RbNa2AsS4 [I-42m] by r2SCAN+rVV10 shifted to the HSE06 gap => long-wavelength refractive index 1.96, high-frequency dielectric constant ε_∞ 3.85, index of refraction at 589 nm 2.03, long-wavelength birefringence 0.028, Δn(589 nm) 0.031, Abbe coefficient 20
Cu3Na2Ge4O12 [P-1, #2] by r2SCAN => second-order elastic constant C45 9.2 GPa, second-order elastic constant C46 -2.2 GPa, second-order elastic constant C56 -8.7 GPa